With DFT-r2SCAN, we obtain for zinc monoarsenide in P1̄, triclinic an E_f of -0.2 eV atom⁻¹.
Calculations on Sr₄Ce₃PaN₈ in R3̄m, rhombohedral with DFT-r2SCAN yield an E_f of -1.5 eV atom⁻¹.
With DFT-r2SCAN, we obtain for Ca(AsF₆)F in P1̄, triclinic an E_f of -3.0 eV atom⁻¹.
With DFT-r2SCAN, we obtain for GdBiCu2O2Se2 in P4mm an E_f of -1.4 eV atom⁻¹.
With r²SCAN+rVV10, we obtain for Cs₃LaBi₂Te₆ in C2/m, monoclinic an E_f of -1.1 eV atom⁻¹.
Calculations on C₁₂H₉CoO₄ in C2/c, monoclinic with r²SCAN+rVV10 yield an E_f of -0.3 eV atom⁻¹.
With DFT-r2SCAN, we obtain for Ti₂MnFePt₂Al₂ in P4̄m2, tetragonal an E_f of -0.7 eV atom⁻¹.
With DFT-r2SCAN, we obtain for NaLi₂TaO₄ in I4̄2m, tetragonal an E_f of -2.6 eV atom⁻¹.